First-principles data

PtNiSi (P63/mmc) by DFT-PBE => total DOS at the Fermi energy 0.658 states/eV per atom
Cd2 S1 Se2 Te1 Zn2 (#143) by PBE+D3(BJ) => effective mass of electrons 0.09 m0
gold antimonide AuSb3 (#123), at the lattice parameters of AuBi3 by DFT-PBE (remark: doubtful) => average DOS within approximately ±0.2 eV of the Fermi level 0.523 states/eV per atom, mean magnitude of the group velocity on the Fermi surface 9.640 10⁵ m/s
copper gallium chromium selenide CuGaCr2Se6 (#146), +1% axial strain in the [0001] direction by MACE-MPA-0 (machine-learned potential) => volume per atom 21.1 Å³/atom
hexagonal WC (P-6m2) by DFT-PBEsol (remark: without LO-TO splitting) => maximum zone-center phonon frequency (no LO-TO splitting) 620 cm^-1
α-potassium carbonate (#194), +1.5% axial strain in the [0001] direction by DFT-PBE => average transverse strain -0.310 %
Ge2 O1 Te1 Zr2 (#99), at a pressure of 7.5 GPa by MACE-MPA-0 (machine-learned potential) => volume per atom 17.7 Å³/atom
aluminum nitride (AlN) by WC+SOC => calculated minimum direct band gap 4.129 eV; vs observed: band gap 6.28 eV (hexagonal, 0 K)